rigid-ion Morse (force field) run on Sn2GeSiO8 (space group I-4, #82) finished: lowest optical phonon at the zone centre (negative if imaginary) = 44.90 cm⁻¹